{"compound": "Ba₂AmIrO₆", "space_group": "Fm3̄m", "method": "r2SCAN meta-GGA", "Am local moment [Bohr magnetons]": 4.92, "Ir local moment [Bohr magnetons]": -0.63, "O local moment [Bohr magnetons]": -0.12}
{"compound": "Pd₂Se₃", "space_group": "R3̄c", "method": "r2SCAN meta-GGA", "electric field gradient V_zz at Se [×10²¹ V/m²]": -19.4, "quadrupole asymmetry parameter for selenium": 0.05}
{"compound": "Rb3Ac3NpS8", "space_group": "R-3m", "system": "237Np Mössbauer spectrum", "method": "r2SCAN+rVV10", "Np isomer shift relative to NpAl₂ [mm/s]": -2}
{"compound": "Ti₃Ni₄Al", "space_group": "P4/mmm", "method": "r2SCAN meta-GGA", "bulk modulus B_0 [GPa]": 174}
{"compound": "La₃Ir₃Zn₂", "space_group": "Cmcm", "method": "r2SCAN meta-GGA", "interband part of Im ε(ω) at a photon energy of 3 eV": 15, "interband part of Im ε(ω) at a photon energy of 5 eV": 6.9}
{"compound": "Ta₄GaSi", "space_group": "I422", "method": "r2SCAN meta-GGA", "elastic constant C11 [GPa]": 351, "elastic constant C12 [GPa]": 164, "elastic constant C13 [GPa]": 140, "elastic constant C33 [GPa]": 363, "elastic constant C44 [GPa]": 162, "elastic constant C66 [GPa]": 143}
{"compound": "ScCo₆Zn₆", "space_group": "Immm", "method": "r2SCAN meta-GGA", "elastic constant C11 [GPa]": 253, "elastic constant C12 [GPa]": 99.2, "elastic constant C13 [GPa]": 55.4, "elastic constant C22 [GPa]": 269, "elastic constant C23 [GPa]": 47.5, "elastic constant C33 [GPa]": 275}
{"compound": "Mg₂Pd₄AuBi", "space_group": "R3̄m", "method": "HSE06 hybrid DFT", "calculated bandgap energy [eV]": 0.0}